Computed values

## trigonal GeTe6Ti3 [P-31m, trigonal]
a learned potential, on a structure that the potential relaxed and DFT didn't results
volume of the MLFF-optimized structure without DFT optimization: 26.71 Å^3/atom
E_f (MLIP energy and geometry, not DFT-relaxed): -0.614 eV per atom
ΔE_MLIP vs. competing phases (MLIP-relaxed, not DFT-relaxed): 100 meV per atom

## orthorhombic Si10Ta2W3 [Cccm, orthorhombic]
r2SCAN results
shear modulus: 179 GPa
E: 421 GPa

## MgSiAs2 [P41212], (201) surface
r2SCAN results
remark: may be polar
surface formation energy: 0.62 J/m^2

## Na2NiO2 [I4/mmm]
HSE06 results
position of the strongest Raman peak (HSE06): 771 1/cm
dS/dΩ of the strongest Raman line with ω > 50 cm⁻¹ (HSE06): 123.8 10⁻⁹ per cm and steradian
HSE06 differential Raman cross section per unit volume summed over all non-LO lines above 50 cm⁻¹: 226.1 10⁻⁹ per cm and steradian
integrated intensity of the strongest Raman mode normalized to the total spectral area, calculated with HSE06: 55 %
HSE06 maximum zone-center phonon frequency without the non-analytical term correction: 832 1/cm

## monoclinic In4S3 [C2/m, monoclinic]
r2SCAN results
shear modulus: 13 GPa
E: 34 GPa

## orthorhombic BaLaS4Sc2Se2Tl [Cmmm, orthorhombic]
HSE06 results
computed band gap Eg: 1.38 eV

## Ag4MgCdGe2Te8 [P-4]
HSE06 results
computed band gap Eg: 0.93 eV

## monoclinic Cu2HfMgO4 [P2/m, monoclinic], temperature: 300
r2SCAN results
c-axis phonon thermal conductivity κph at T = 300 K (Boltzmann transport equation, r²SCAN meta-GGA): 8.17 W m⁻¹ K⁻¹
r2SCAN-calculated κph/CLTE at T = 300 K: 1.64 MW/m